DFT results

| Compound | Space group | Method | B$_{0}$ [GPa] | measured |
|---|---|---|---|---|
| cubic caesium telluride (Cs$_{2}$Te) | Fm-3m, #225 | r²SCAN+rVV10 | 12 | - |
| orthorhombic RuRe$_{2}$O$_{6}$ | Pbcn, #60 | DFT (r2SCAN) | 272 | - |
| tetragonal YSc$_{2}$Fe$_{4}$Ni$_{2}$Si$_{6}$ | I4/mmm, #139 | DFT (r2SCAN) | 139 | - |
| rhombohedral Fe$_{6}$CoGe | R-3m, #166 | DFT (r2SCAN) | 169 | - |
| rhombohedral InVI$_{3}$ | R3c, #161 | r²SCAN+U+rVV10 | 25 | - |
| BaSbTe3 | P21/c | DFT (r2SCAN) | 23 | - |
| trigonal MnFe$_{6}$In$_{4}$SnO$_{18}$ | P312, #149 | r²SCAN+U | 185 | - |
| tetragonal HfMnSiH | P4/nmm, #129 | DFT (r2SCAN) | 166 | - |
| Ba2Sr6Ti5Re3O24 | C2/m | r²SCAN+U | 190 | - |
| CaCl2F8 | P4/mcc | DFT (r2SCAN) | 18 | - |
| tetragonal CuPdO$_{2}$ | I4$_{1}$22, #98 | r²SCAN+U | 173 | - |
| marcasite-type manganese diantimonide | - | DFT (PBEsol) | 80 | - |
| Cu3Fe3Sc5CrO15 | P31m | r²SCAN+U | 165 | - |
| TiC6 | P6/mmm | DFT (r2SCAN) | 237 | - |
| monoclinic Al$_{4}$Ge$_{3}$SiSe$_{4}$ | Pm, #6 | r²SCAN+rVV10 | 38 | - |
| cubic Ba$_{4}$TiAs$_{4}$ | P-43n, #218 | DFT (r2SCAN) | 40 | - |
| TiGe2O6 | Pbcn | r²SCAN+U | 252 | - |
| Ti5MoSn2 | P-4m2 | DFT (PBEsol) | 141 | - |
| rhombohedral Rh$_{4}$Zn$_{3}$Sn | R-3m, #166 | DFT (r2SCAN) | 192 | - |
| triclinic Sr$_{2}$CoGaO$_{5}$ | P1, #1 | r²SCAN+U | 120 | - |
| CuSiO3 | P-1 | r²SCAN+U | 98 | - |
| tetragonal TiTa$_{2}$FeCoGeC$_{3}$ | P4mm, #99 | DFT (PBEsol) | 257 | - |
| GeV2N4 | Fd-3m | DFT (PBEsol) | 270 | - |
| ScTaFe4Al2 | P4/mmm | DFT (r2SCAN) | 120 | - |
| cubic LaCu$_{7}$O$_{12}$ | Im-3, #204 | r²SCAN+U | 198 | - |
| cubic TaRe$_{2}$Al | Fm-3m, #225 | DFT (r2SCAN) | 263 | - |
| half-Heusler MgCuSb | - | DFT (r2SCAN) | 75 | - |
| cubic manganese(IV) oxide (MnO$_{2}$) | Pa-3, #205 | r²SCAN+U | 260 | MnO2 (phase not stated): bulk modulus = 340 GPa (polycrystal, adiabatic, Birch-Murnaghan fit, initial density 4.31 g/cm3, shock-wave Hugoniot) |
| orthorhombic TiV$_{3}$Co$_{2}$AlB$_{12}$ | Imm2, #44 | DFT (r2SCAN) | 279 | - |
| hexagonal Ti$_{4}$Cd$_{3}$B$_{6}$ | P-6m2, #187 | DFT (r2SCAN) | 150 | - |
| Cr2InC | P63/mmc | DFT (r2SCAN) | 121 | - |
| tetragonal Fe$_{4}$CoAl$_{5}$ | P4/m, #83 | DFT (r2SCAN) | 145 | - |